Computed values

The etch step (*O)2Si(OH)2 + H2O(g) → (*O)Si(OH)3 + *OH (H2O breaking the Si-O back bond, with a neighbouring group of the surface as the proton's relay; once the site has reacted with 1 H2O) on α-quartz SiO2(10-10) with 7.6 vicinal silanols per nm² (simulation cell of 1.31 nm²) was studied in transition-state theory on r2SCAN+rVV10 (remark: this method missed its lab check on barriers; a higher saddle may lie on the way), where its log10 of the elementary-step rate per free surface site in s⁻¹ from the gas at p = 1 Torr and T = 25 °C equals -14.2, its log10 of the elementary-step rate per free surface site in s⁻¹ from the gas at p = 1 Torr and T = 250 °C equals -7.8, its log10 of the elementary-step rate per free surface site in s⁻¹ from the gas at p = 1 Torr and T = 600 °C equals -4.3, its log₁₀ of the surface reaction rate constant k (s⁻¹) from the adsorbed state at 25 °C equals -14.0, its log₁₀ of the surface reaction rate constant k (s⁻¹) from the adsorbed state at 250 °C equals -3.1 and its log₁₀ of the surface reaction rate constant k (s⁻¹) from the adsorbed state at 600 °C equals 2.6.
The etch step (*Ge)2(*GeF)GeF + HCl(g) → (*Ge)2GeClF + *GeHF (HCl breaking the Ge-Ge dimer bond) on Ge(100)(2×1) with two F atoms per dimer (one on each Ge) (simulation cell of 1.28 nm²) was studied in transition-state theory on RPBE//r2SCAN+rVV10 (remark: r2SCAN+rVV10 missed its lab check on barriers), where its log10 of the elementary-step rate per free surface site in s⁻¹ from the gas at p = 1 Torr and T = 25 °C equals -16.9, its log10 of the elementary-step rate per free surface site in s⁻¹ from the gas at p = 1 Torr and T = 250 °C equals -8.2 and its log10 of the elementary-step rate per free surface site in s⁻¹ from the gas at p = 1 Torr and T = 600 °C equals -3.5.
Within transition-state theory on HSE06-D3(BJ)//r2SCAN+rVV10 with a CCSD(T) cluster correction, the etch step (*N)3Si(NH2) + HF(g) → (*N)3SiF + NH3(g) (HF replacing NH2, with a neighbouring group of the surface as the proton's relay) on a-Si3N4 with 4.3 NH2/nm² and 4.3 NH/nm² (surface Si with pre-reaction bonds to N of 1.72, 1.75, 1.77 and 1.77 Å, of which the 1.72 Å one breaks, lateral cell area 1.16 nm²) (remark: r2SCAN+rVV10 missed its lab check on barriers; its edge-sharing tetrahedra may be unusually reactive; one patch of a glass that a learned potential made; one site of one small amorphous model; the surface is metastable, as it has a lower form) is found to have a log10 of the elementary-step rate per free surface site in s⁻¹ from the gas at p = 1 Torr and T = 250 °C of -4.3, a log10 of the elementary-step rate per free surface site in s⁻¹ from the gas at p = 1 Torr and T = 600 °C of -1.9, a log₁₀ of the surface reaction rate constant k (s⁻¹) from the adsorbed state at 25 °C of -11.6, a log₁₀ of the surface reaction rate constant k (s⁻¹) from the adsorbed state at 250 °C of -1.5 and a log₁₀ of the surface reaction rate constant k (s⁻¹) from the adsorbed state at 600 °C of 3.9.
The etch step Cl2(g) → Cl (held as an anion, near the surface but with no covalent bond to it) + Cl (on the site's neighbour Si), with the surface's Si-Si parted, and Si-H formed (the first reaction of Cl2 near the Si-Si chain bond of (*Si)(*SiH)2SiH) on H-terminated Si(110) (one H per surface Si atom) (simulation cell of 1.25 nm²) was studied in transition-state theory on RPBE//r2SCAN+rVV10 (remark: r2SCAN+rVV10 missed its lab check on barriers; a lower path may exist; another bond may react more easily; the path was followed in a higher electronic state), where its log10 of the elementary-step rate per free surface site in s⁻¹ from the gas at p = 1 Torr and T = 25 °C equals -10.6, its log10 of the elementary-step rate per free surface site in s⁻¹ from the gas at p = 1 Torr and T = 250 °C equals -4.5 and its log10 of the elementary-step rate per free surface site in s⁻¹ from the gas at p = 1 Torr and T = 600 °C equals -1.2.